Simulation summary

Within rev-vdW-DF2, fluorine ingress at the (110) face of rhodium (1.6 F atoms/nm², from the lowest-energy site within 2.15 Å below the surface to the lowest-energy site at a depth of 2.15–4.3 Å) (remark: not checked against measurements; a host atom moved far off its site) is found to have an overall barrier (without zero-point energy) of 1.34 eV, a zero-point correction to the barrier of 0 eV and a rate prefactor (300 °C) of 2e+12 s⁻¹.
The ligand transfer F* + SOCl2 → Cl* + SOFCl, which hands Cl to a top Al atom (originally bonded to 4 F and 2 O) on amorphous-phase AlOF (cell area 1.39 nm²) was studied in HSE06-D3(BJ)//r2SCAN+rVV10 (remark: r2SCAN+rVV10 missed its lab check on barriers; a higher saddle may lie on the way; a lower path may exist; includes a rearrangement after desorption; one site of one small amorphous model; the barrier may be largely the molecule's release from another site; the starting site has a lower form), where its overall barrier (largest rise from any state to a later one, desorption included) equals 1.61 eV.
F diffusion into the Si-terminated (112) surface of tetragonal MoSi2 (9.7 F/nm² adlayer (8/cell), weakest-bound atom, subsurface ≤ 2.15 Å deep → 2.15–4.3 Å deep, most stable site of each range, rest on the surface) was studied in rev-vdW-DF2 (remark: not checked against measurements; a whole plane shifted sideways, so it may depend on the slab's size; a lower route may have been missed), where its overall barrier (without zero-point energy) equals 1.23 eV, its zero-point correction to the barrier equals -0.01 eV and its rate prefactor (300 °C) equals 4.9e+12 s⁻¹.
The reaction N-H* + Zr(OMe)4 → N-Zr(OMe)3* + MeOH (first ligand exchange) on (0001)-oriented beta-Si3N4 with surface concentrations of 6.0 NH2/nm2 and 6.0 NH/nm2 (simulation cell of area 1.50 nm²) was studied in r2SCAN+rVV10 (remark: this method missed its lab check on barriers; the path ends above the lowest product, and the step's own rise may be far lower), where its overall barrier (largest rise from any state to a later one, desorption included) equals 1.42 eV.
Within ωB97M-V//r2SCAN+rVV10, the ligand transfer F* + SiCl4 → Cl* + SiFCl3, which hands Cl to a top Zr atom (originally bonded to 6 F; already with 2 Cl in place of as many F) on ZrF4(100) in the β phase (cell area 1.54 nm²) (remark: r2SCAN+rVV10 missed its lab check on barriers; includes a rearrangement after desorption) is found to have an overall barrier (largest rise from any state to a later one, desorption included) of 1.60 eV.